Computed values

ScTiCo2 (P4/mmm) was studied in DFT-r2SCAN, where its imaginary part of the dielectric constant due to interband transitions at 3 eV equals 20 and its imaginary part of the dielectric constant due to interband transitions at 5 eV equals 10.
CdRbPO4 (P2_1/m) was studied in DFT-r2SCAN, where its average partial charge on rubidium by Bader partitioning equals 0.89 e, its average partial charge on cadmium by Bader partitioning equals 1.39 e, its average partial charge on phosphorus by Bader partitioning equals 3.83 e and its average partial charge on oxygen by Bader partitioning equals -1.53 e.
Within DFT-r2SCAN, IrCo3Zr4 (Pmmm) is found to have a N(E_F) including spin-orbit coupling of 0.59 per eV per atom and an E_coh (SOC) of 5.81 eV per atom.
Within DFT-r2SCAN, GaNa3S3 (P2_1/c) is found to have an electron DOS mass m_de of 0.31 mₑ, a 300 K effective density of conduction-band states N_C of 4.4e+18 per cm³, a gap to the next-higher conduction band of 0.68 eV, an effective mass of holes of 3.4 mₑ, a hole density-of-states effective mass of 4.9 mₑ and a VB effective density of states at 300 K of 2.7e+20 per cm³.
InPtPd2 (P4/mmm) was studied in DFT-r2SCAN (remark: metallic, and in good metals electrons carry most of the heat), where its electronic part of the thermal conductivity at 300 K derived from the electrical resistivity via the W–F law equals 63 W m⁻¹ K⁻¹, its B/G equals 3.47, its longitudinal acoustic velocity equals 4.29 km s⁻¹, its S-wave velocity V_S equals 1.96 km s⁻¹, its mean sound velocity v_m equals 2.20 km s⁻¹, its Debye temperature θ_D equals 260 K and its κ_min equals 0.72 W m⁻¹ K⁻¹.
Within r2SCAN+rVV10, C14H12CdN4O5S2 (C2/c) is found to have an average partial charge on cadmium by Bader partitioning of 1.27 e, an average partial charge on carbon by Bader partitioning of 0.47 e, an average partial charge on oxygen by Bader partitioning of -1.24 e, an average partial charge on nitrogen by Bader partitioning of -1.37 e, an average partial charge on hydrogen by Bader partitioning of 0.29 e and an average partial charge on sulfur by Bader partitioning of 0.16 e.
Within DFT-r2SCAN, In2Cd2PtIrLi2 (P-4m2) is found to have a width of the photon-energy range with hyperbolic dispersion of 0.00 eV and a ⟨ε_2^inter⟩ (800–2500 nm) of 23.
Within DFT-r2SCAN, Mg2Pd2Zn3 (C2/m) is found to have an unscreened Drude plasma energy of 6.25 eV, a smallest principal value of unscreened ħω_p of 4.84 eV, a lowest plasmon energy of 13.38 eV, a localised surface plasmon Q factor (−ε_1/ε_2) for 633 nm light of 0.42, an α_s (opaque sample) of 31 % and a visible light transmission (VLT) through a 10 nm film of 28 %.
Within r2SCAN+rVV10, ordered YTe0.5Se0.125S0.375 (R-3m) is found to have a nearest-neighbour bond length d(Y–S) of 2.73 Å, a nearest-neighbour bond length d(Y–Se) of 2.82 Å and a nearest-neighbour bond length d(Y–Te) of 3.07 Å.
Within r2SCAN+rVV10, ordered NiSeBr0.5Cl0.5 (Pmm2) is found to have an average partial charge on nickel by Bader partitioning of 0.66 e, an average partial charge on selenium by Bader partitioning of -0.24 e, an average partial charge on bromine by Bader partitioning of -0.35 e and an average partial charge on chlorine by Bader partitioning of -0.49 e.
Within DFT-r2SCAN, Sn4Cu4Ti3 (Immm) is found to have a N(E_F) including spin-orbit coupling of 0.38 per eV per atom.
Within DFT-r2SCAN, Ir3NpRb2O12 (R-3m) is found to have a magnitude of the Np spin magnetic moment with spin-orbit coupling of 0.93 μB, a magnitude of the Ir spin magnetic moment with spin-orbit coupling of 0.32 μB and a net spin magnetisation including spin-orbit coupling of 0.23 μB per formula unit.
Within DFT-r2SCAN, Zn7PdSr2 (P-4m2) is found to have a real part of the dielectric constant at a wavelength of 633 nm of -16 and an absorptive part ε_2 of the complex permittivity for 633 nm light of 12.
Within DFT-r2SCAN, Pd2SrSi2 (Fddd) is found to have a real part of the dielectric constant at a wavelength of 633 nm of -6.7 and an absorptive part ε_2 of the complex permittivity for 633 nm light of 8.0.
Within r2SCAN+rVV10 shifted to the HSE06 gap, MgSrBaSbAs (Cmc2_1) is found to have a calculated optical absorption onset relative to E_g of 0.35 eV, a direct absorption onset at α = 10 μm⁻¹ of 2.36 eV, an α at 589 nm (direct transitions only) of 3.8 per μm and an ideal PCE at 0.5 μm absorber thickness (direct transitions only) of 18.7 %.
Within DFT-r2SCAN, Pb3Zr5Si (P6_3/mcm) is found to have a number of electrons in occupied 3p states per Si atom of 2.8 and a Si 3p-band center vs. E_F (occupied states) of -3.03 eV.
C26H38N4NiO4 (P-1) was studied in r2SCAN+rVV10, where its electron DOS mass m_de equals 6.4 mₑ, its 300 K effective density of conduction-band states N_C equals 4e+20 per cm³, its E(next same-spin CB) − E(lowest CB) equals 0.00 eV, its exchange splitting between the conduction band minima of the two spin channels equals 0.02 eV, its effective mass of holes equals 11 mₑ and its hole density-of-states effective mass equals 4.6 mₑ.
CuGaCrO4 (P4122) was studied in r2SCAN+U, where its nearest-neighbour bond length d(Cu–O) equals 1.96 Å, its nearest-neighbour bond length d(Ga–O) equals 1.97 Å and its nearest-neighbour bond length d(Cr–O) equals 1.98 Å.
In3AuSr (I4mm) was studied in DFT-r2SCAN, where its Bader volume averaged over Sr sites equals 21.1 Å3, its Bader volume averaged over Au sites equals 30.6 Å3 and its Bader volume averaged over In sites equals 26.9 Å3.
Y2CuTiS5 (Cmc21) was studied in DFT-r2SCAN, where its pressure derivative of the band gap equals -13.3 meV/GPa, its calculated change in band gap per unit volumetric strain equals 1.20 eV, its calculated direct-gap volume deformation potential a_V equals 1.04 eV, its volume scaling exponent of the magnetic moment equals 0.75 and its bulk modulus equals 90.1 GPa.
Within DFT-r2SCAN, Ag2In8Ga (C2/m) is found to have an imaginary part of the dielectric constant due to interband transitions at 0.5 eV of 197, an imaginary part of the dielectric constant due to interband transitions at 0.75 eV of 127, an imaginary part of the dielectric constant due to interband transitions at 1 eV of 70, an imaginary part of the dielectric constant due to interband transitions at 1.25 eV of 48, an imaginary part of the dielectric constant due to interband transitions at 1.5 eV of 35 and an imaginary part of the dielectric constant due to interband transitions at 2 eV of 17.
Within r2SCAN+rVV10, SnIn2SrCl6 (R3) is found to have a formation energy from the elements of -1.6 eV per atom.
Within DFT-r2SCAN, monoclinic Cr3Se4 (C2/m) is found to have a number of electrons in occupied 3d states per Cr atom of 4.8, a Cr 3d-band center vs. E_F (occupied states) of -2.73 eV, a number of electrons in occupied 4p states per Se atom of 4.6 and a Se 4p-band center vs. E_F (occupied states) of -3.86 eV.
Within DFT-r2SCAN, Ir2CeGe2 (P4/nmm) is found to have an unscreened plasma frequency of 3.36 eV, a √⟨v_F²⟩ of 3.32 ×10⁵ m/s, a bulk resistivity × electron mean free path of 17.5 ×10⁻¹⁶ Ω m², a lowest free-carrier plasma energy of 1.83 eV, a ħω_p (max) of 3.90 eV and a ρ × λ (best axis) of 13.2 ×10⁻¹⁶ Ω m².
InLi3H6 (P2_1/c) was studied in DFT-r2SCAN, where its formation energy from the elements equals -0.2 eV per atom.
Rb3LiMg2Cl8 (P-3m1) was studied in r2SCAN+rVV10 shifted to the HSE06 gap, where its refractive index extrapolated to infinite wavelength equals 1.60, its optical permittivity ε_opt equals 2.55, its optical constant n at 589 nm equals 1.61, its optical anisotropy Δn in the long-wavelength limit equals 0.016, its birefringence (λ = 589 nm) equals 0.016 and its Abbe number V_d equals 51.
Within DFT-r2SCAN, Rh2PtCdO6 (Cmmm) is found to have a volume of 11 Å³ per atom.
C14H18Cl2N2Pd (P-1) was studied in r2SCAN+rVV10 shifted to the HSE06 gap, where its direct absorption onset at α = 1 μm⁻¹ equals 4.49 eV, its calculated optical absorption onset relative to E_g equals 0.39 eV, its direct absorption onset at α = 10 μm⁻¹ equals 5.27 eV, its α at 589 nm (direct transitions only) equals 0.00 per μm and its ideal PCE at 0.5 μm absorber thickness (direct transitions only) equals 0.0 %.
defect chalcopyrite Ga2HgTe4 was studied in r2SCAN+rVV10, where its calculated direct-gap volume deformation potential a_V equals -2.16 eV and its bulk modulus equals 33.9 GPa.
PuTlRb2Cl6 (P2_1/c) was studied in r2SCAN+U, where its net magnetic moment μ equals 0.5 μ_B/atom.
CaTmInCl6 (P-31c) was studied in DFT-HSE06 (remark: 4f levels left out), where its calculated E_g^dir equals 4.71 eV.
Within DFT-r2SCAN, Bi3Mn2 (R-3c) is found to have a Mn 3d projected DOS at the Fermi level (states/eV per Mn atom) of 0.40, a Bi 6s projected DOS at the Fermi level (states/eV per Bi atom) of 0.019 and a Bi 6p projected DOS at the Fermi level (states/eV per Bi atom) of 0.54.